Simulation summary

We ran PET-OMat-S (machine-learned potential) on the silver cadmium tin telluride Ag2CdSnTe4 [I-42m, tetragonal] and found that its K0 is 36 GPa.